Simulation summary

[PBE0-D3(BJ)//ωB97X-D3(BJ)] the gas-phase dissociative ionization e⁻ + TiMeCl → TiCl + CH3⁺ + 2 e⁻ (remark: not checked against measurements): thermodynamic energy threshold E_thr at 0 K = 12.64 eV